substitutional Ru on Ni sites at the (111) twin boundary of MnP-type NiSi, site of lowest segregation energy, one solute atom per 1.14 nm² by r2SCAN → minimum Ru-Si distance from the solute 2.40 Å, minimum Ru-Ni distance from the solute 2.77 Å, Bader charge of solute Ru -0.73 e, Voronoi atomic volume of segregated Ru 13.4 Å3